DFT results

compound	space group	case	functional	remark	energy of CO2's fragments side by side in r2SCAN [eV]
trigonal MnNi₃Sn₂	P3̄m1	(112̄0) surface	r2SCAN meta-GGA	on (11−20), C next to Ni, O to Mn, Ni and Sn	-0.32
cubic Cr₃Te₄	I4̄3m	(100) surface	r2SCAN meta-GGA	on (100), C nearest to Te, O to Cr	1.73